DFT results

(CH3)2NNH2* dissociation into N(CH3)2* and NH2* on Cl-precovered Ru(0001) (5.9 Cl/nm²), 1.02 nm² of surface per periodic cell
functional: optB88-vdW//rev-vdW-DF2
remark: the same calculation in rev-vdW-DF2 missed its lab check on clean surfaces' barriers
activation barrier relative to the adsorbed reactant: 0.59 eV
change in transition-state energy from the clean surface, with both energies relative to the gas: 0.54 eV